When Ta2MoWSi8 (C222) is calculated with GGA-PBE, the density is 8.398 g cm⁻³, the average nearest-neighbor distance is 2.533 Å, the cell length a is 8.441 Å, the b is 8.639 Å, the c is 4.698 Å and the ⟨d⟩ from the Ta site to its 14 NNs is 2.850 Å.
We ran GGA-PBEsol on tetragonal AlAuNa$_2$Cl$_6$ (P4/mmm, #123) and found that its density is 3.176 g cm⁻³, its average nearest-neighbor distance is 2.528 Å, its cell length a is 4.943 Å, its c is 10.33 Å and its ⟨d⟩ from the Au site to its 6 NNs is 2.629 Å.